Task: estimate the HSE06 on r2SCAN geometries result for an O atom (bonded to 3 In; 3.62 Å from the defect) at an O vacancy holding one H (charge +1; as H on metal; the missing O was bonded to 4 In; nearest metals In at 2.3 Å, In at 2.4 Å, In at 2.5 Å, In at 2.6 Å and In at 3.5 Å) in In₂O₃ (amorphous) (remark: such values missed their lab check; a learned potential made the glass).
Answer: electric quadrupole coupling constant C_Q of the O-17 nucleus 5.85 MHz

Task: estimate the LAK on r2SCAN geometries result for an O atom (bonded to 3 In and 1 Zn; 2.37 Å from the defect) at an O vacancy with one H 4.6 Å away (charge -1; as H on metal; the missing O was bonded to 3 In and 1 Zn; the metals nearest to the vacant site are In at 1.7 Å, In at 2.3 Å, In at 2.5 Å, In at 2.5 Å and Zn at 3.5 Å) in amorphous ternary oxide containing indium and zinc in a mole ratio of 1 to 1 (remark: such values missed their lab check; a learned potential made the glass; it may ionize in a larger cell; metals trap two of the electrons, and in HSE06 such forms are almost never as stable as charge +1).
Answer: electric quadrupole coupling constant C_Q of the O-17 nucleus -2.49 MHz

Q: What does HSE06 on r2SCAN geometries give for an O atom (bonded to 2 In, 1 Ga and 1 Zn; 3.55 Å from the defect) at interstitial H (charge -1; as a hydroxyl; nearest metals In at 2.6 Å, Zn at 2.8 Å, In at 2.8 Å, In at 2.9 Å and In at 3.0 Å) in amorphous In-Ga-Zn-O (In:Ga:Zn = 3:1:1) (remark: such values missed their lab check; a learned potential made the glass; it may ionize in a larger cell; metals trap two of the electrons, and in HSE06 such forms are almost never as stable as charge +1; includes a lasting rearrangement of the glass)?
A: The electric quadrupole coupling constant C_Q of the O-17 nucleus is -2.33 MHz.

Task: estimate the DFT-r2SCAN result for an O atom (bonded to 1 Ga and 2 Zn at 1.86 to 2.00 Å) in amorphous Ga-Zn oxide (Ga:Zn = 2:1) (defect-free, quenched sample 3) (remark: such values missed their lab check; a learned potential made the glass).
Answer: electric quadrupole coupling constant C_Q of the O-17 nucleus 4.41 MHz and η (EFG) 0.52

Task: estimate the DFT-r2SCAN result for an O atom (bonded to 1 In and 2 Ga; 3.08 Å from the defect) at an O vacancy holding one H (charge +1; as H on metal; the missing O was bonded to 1 In and 2 Ga; nearest metals Ga at 1.8 Å, In at 1.9 Å, Ga at 2.8 Å, Ga at 3.3 Å and Ga at 3.4 Å) in amorphous In-Ga-Zn-O (In:Ga:Zn = 2:3:1) (remark: such values missed their lab check; a learned potential made the glass).
Answer: electric quadrupole coupling constant C_Q of the O-17 nucleus 5.17 MHz and η (EFG) 0.84

Q: What does DFT-r2SCAN give for an O atom (bonded to 1 Ga and 3 Zn at 1.91 to 2.05 Å) in amorphous ternary oxide containing gallium and zinc in a mole ratio of 1 to 2 (defect-free, quenched sample 7) (remark: such values missed their lab check; a learned potential made the glass)?
A: The electric quadrupole coupling constant C_Q of the O-17 nucleus is -1.21 MHz and the η (EFG) is 0.78.

Q: What does HSE06 on r2SCAN geometries give for an O atom (bonded to 4 Zn; 3.11 Å from the defect) at an O vacancy (charge 0; the missing O was bonded to 1 In, 1 Ga and 2 Zn; nearest metals Zn at 1.6 Å, Zn at 1.7 Å, In at 2.2 Å, Ga at 2.4 Å and Zn at 2.8 Å) in amorphous In-Ga-Zn-O (In:Ga:Zn = 1:3:6) (remark: such values missed their lab check; a learned potential made the glass)?
A: The electric quadrupole coupling constant C_Q of the O-17 nucleus is 2.91 MHz.

Task: estimate the HSE06 on r2SCAN geometries result for an O atom (bonded to 3 In and 1 Ga; 3.07 Å from the defect) at an O vacancy (charge 0; the missing O was bonded to 1 In, 1 Ga and 1 Zn; nearest metals In at 1.8 Å, Ga at 2.5 Å, Zn at 2.6 Å, Zn at 2.7 Å and In at 3.3 Å) in amorphous In-Ga-Zn-O (In:Ga:Zn = 3:2:1) (remark: such values missed their lab check; a learned potential made the glass; it may ionize in a larger cell).
Answer: electric quadrupole coupling constant C_Q of the O-17 nucleus 2.69 MHz